compound & space group & system & theory & remark & result \\
\hline
ScRuFe$_2$O$_6$ & R3 & neutral iron antisite on the scandium site (FeSc), 40-atom cell & DFT-PBE & doubtful: the average over energy may be far from the value at the Fermi level itself, and can even change the other way & average DOS within approximately ±0.4 eV of the Fermi level 0.556 states/eV per atom; spin polarisation near the Fermi level 27.39 % \\
Pd$_2$Pt$_2$GeSi$_3$ & Pm & Al$_{Ge}$, 1 in 4 & DFT-PBEsol & - & average DOS within approximately ±0.4 eV of the Fermi level 0.255 states/eV per atom \\
cubic RuTe$_2$ & - & V$_{Te}^{×}$, 24-atom cell & DFT-PBEsol & - & average DOS within approximately ±0.4 eV of the Fermi level 0.386 states/eV per atom \\
WTe2 & - & sheet & DFT-PBE & - & average DOS within approximately ±0.4 eV of the Fermi level 0.222 states/eV per atom \\
Zr$_2$N & P4$_2$/mnm & Se$_{N}$, 1 in 8 & DFT-PBE & - & average DOS within approximately ±0.4 eV of the Fermi level 0.484 states/eV per atom \\
AlPtMo$_6$ & Pm$\bar{3}$ & Al$_{Pt}^{×}$, 32-atom cell & DFT-PBEsol & - & average DOS within approximately ±0.4 eV of the Fermi level 0.668 states/eV per atom \\
Cu$_2$AgAl & P2/m & Au$_{Ag}$, 12.5% Au & DFT-PBE & - & average DOS within approximately ±0.4 eV of the Fermi level 0.291 states/eV per atom \\
C15 W$_2$Hf & - & Zr$_{Hf}$, 1 in 8 & DFT-PBE & - & average DOS within approximately ±0.4 eV of the Fermi level 0.447 states/eV per atom \\